Relaxed structures from a DFT study of a free-standing (0001) film of 6 cation layers cut from wurtzite (P63mc) ZnO; 2×2 cell, with 1 × (Cl⁻ added on the positive face and H⁺ added on the negative face) per 36 Å² cell

They can include metastable forms, forms that only their symmetry keeps from distorting, and reference structures, such as a clean host or a free molecule. Many lattices were held, and may come from another functional. Learned potentials proposed many of the starting structures, and made any amorphous part.

A film (1 Cl, 1 H, 24 O and 24 Zn atoms), relaxed in r2SCAN+rVV10:
50
Lattice="6.4613 0 0 3.2307 5.5957 0 0 0 30.2" pbc="T T F"
H 4.84 4.656 6.979
O 4.84 4.654 7.944
O 3.239 1.847 8.133
O 6.441 1.847 8.135
O 8.071 4.67 8.136
Zn 4.84 0.923 8.471
Zn 1.61 1.009 8.519
Zn 3.151 3.678 8.516
Zn 6.529 3.678 8.516
O 1.608 0.896 10.582
O 4.838 0.926 10.644
O 3.248 3.736 10.577
O 6.43 3.736 10.577
Zn 3.219 1.861 11.03
Zn 6.458 1.86 11.03
Zn 8.07 4.65 11.024
Zn 4.839 4.653 11.141
O 3.206 1.867 13.126
O 6.465 1.867 13.126
O 8.066 4.64 13.115
O 4.835 4.65 13.19
Zn 4.836 0.923 13.524
Zn 1.605 0.932 13.623
Zn 3.206 3.719 13.63
Zn 6.465 3.719 13.63
O 4.831 0.921 15.601
O 1.601 0.919 15.707
O 3.203 3.725 15.718
O 6.459 3.725 15.718
Zn 3.24 1.842 16.127
Zn 6.423 1.842 16.127
Zn 4.831 4.647 16.155
Zn 8.061 4.693 16.173
O 3.249 1.831 18.192
O 6.407 1.831 18.192
O 4.827 4.631 18.277
O 8.058 4.718 18.275
Zn 1.597 0.951 18.608
Zn 3.175 3.685 18.632
Zn 6.479 3.686 18.633
Zn 4.828 0.969 18.867
O 1.595 0.903 20.645
O 3.19 3.689 20.738
O 6.46 3.69 20.74
Zn 4.824 4.625 20.786
O 4.826 0.979 21.044
Zn 8.056 4.65 21.149
Zn 3.111 1.863 21.411
Zn 6.542 1.864 21.411
Cl 1.597 2.439 23.221
